First-principles data

formula; space group; case; method; remark; result
tetragonal Mo3Al2; P4/mbm, tetragonal; -; PBEsol; doubtful: two programs disagree under PBEsol; "extinction coefficient k at 589 nm 2.528; extinction coefficient k at 193 nm 1.621"
Sc3SbSe2Te4; Pm; -; rev-vdW-DF2; doubtful; extinction coefficient k at 589 nm 2.098
rhombohedral Hf2MoS6; R-3, rhombohedral; at 2 GPa; rev-vdW-DF2; doubtful; extinction coefficient k at 589 nm 2.190
orthorhombic AgSnTlS3; Cmcm, orthorhombic; +0.8% biaxial strain in the (001) plane; r2SCAN; doubtful; extinction coefficient k at 589 nm 0.587
tetragonal CaCu2As2; P4/nmm, tetragonal; -; LDA; doubtful; extinction coefficient k at 589 nm 2.087
orthorhombic In4AlP4Sb; Imm2, orthorhombic; +1.5% biaxial strain in the (001) plane; r2SCAN; doubtful; extinction coefficient k at 589 nm 0.403
tetragonal NbCo3Al2; P4/mmm, tetragonal; -; PBEsol; doubtful; extinction coefficient k at 589 nm 3.494
Ga4AlP2As3; Imm2; +2.4% biaxial strain in the (010) plane, other dimensions held; HSE06; doubtful; extinction coefficient k at 589 nm 0.049
KBaHgSb; F-43m; -; HSE06; doubtful; extinction coefficient k at 589 nm 1.503
pyrite-type PdS2; -; at 4 GPa; PBEsol; doubtful: two programs disagree under PBEsol; extinction coefficient k at 589 nm 1.275
tetragonal CoRu3Cu4; P4mm, tetragonal; -; PBEsol; doubtful: two programs disagree under PBEsol; "extinction coefficient k at 589 nm 5.205; extinction coefficient k at 193 nm 1.966"
rhombohedral FeNiHf2O6; R3, rhombohedral; -; PBEsol; doubtful; extinction coefficient k at 589 nm 0.028
TiP-type HfAs; -; +3% biaxial strain in the (0001) plane; r2SCAN; doubtful: two programs disagree under PBEsol; extinction coefficient k at 589 nm 2.614
trigonal BaHfAs2O8; P-3m1, trigonal; on the lattice of BaHfP2O8; SCAN; -; extinction coefficient k at 589 nm 0.000
tetragonal Ta4FeP; P4/mcc, tetragonal; +2.4% biaxial strain in the (001) plane; LDA; doubtful; extinction coefficient k at 589 nm 3.078
Tl4CdHgSi2Se8; P-42m; on the lattice of Tl4CdHgSi2Te8; evGW0@r2SCAN; doubtful; extinction coefficient k at 589 nm 0.025
orthorhombic BaBi2S4; Cmcm, orthorhombic; -; PBEsol; doubtful; extinction coefficient k at 589 nm 0.893
ZrTi3Co2Pb2; Pm; -; PBEsol; doubtful: two programs disagree under PBEsol; extinction coefficient k at 589 nm 3.142
tetragonal Ir8Ni; I4/mmm, tetragonal; +2% biaxial strain in the (110) plane; PBEsol; doubtful: two programs disagree under PBEsol; "extinction coefficient k at 589 nm 5.720; extinction coefficient k at 193 nm 1.916"
monoclinic Ba2BiSbO6; Cm, monoclinic; -; r2SCAN; doubtful; extinction coefficient k at 589 nm 0.514
trigonal Ta2MoSiC4; P3m1, trigonal; -; r2SCAN; doubtful: two programs disagree under PBEsol; extinction coefficient k at 589 nm 2.551
tetragonal YLu2Au3; P4/mmm, tetragonal; -; WC; doubtful; extinction coefficient k at 589 nm 2.353
monoclinic GeAsS3; C2/m, monoclinic; on the lattice of SiAsS3; GW (G0W0 from PBE); doubtful; extinction coefficient k at 589 nm 0.000
PbBi2S4; Cmcm; -; PBE0; doubtful; extinction coefficient k at 589 nm 0.002
cubic Sr2HgGe; Fm-3m, cubic; -; HSEsol; doubtful; "extinction coefficient k at 589 nm 3.531; extinction coefficient k at 193 nm 1.831"
SbAs3Se2Te4; Pm; -; Hartree-Fock; doubtful; extinction coefficient k at 589 nm 0.000
tetragonal V5RhGa2; P-4m2, tetragonal; -; PBEsol; doubtful: two programs disagree under PBEsol; "extinction coefficient k at 589 nm 4.022; extinction coefficient k at 193 nm 2.256"
orthorhombic GeS; Pnma, orthorhombic; +1.8% shear strain between [010] and [001]; LDA; doubtful; extinction coefficient k at 589 nm 1.154
tetragonal ordered W0.75Mo0.25O3; I4mm, tetragonal; +1.2% uniaxial strain along [100]; evGW0@r2SCAN; doubtful; extinction coefficient k at 589 nm 0.068
orthorhombic MgZn3Se2Te2; Cmm2, orthorhombic; -; PBEsol; doubtful; extinction coefficient k at 589 nm 0.208
monoclinic In3PAsSb; Pm, monoclinic; -3.6% uniaxial strain along [100]; HSE06; doubtful; extinction coefficient k at 589 nm 0.732
tetragonal Tl4CdHgSi2S8; P-42m, tetragonal; -; HSE06; doubtful; extinction coefficient k at 589 nm 0.009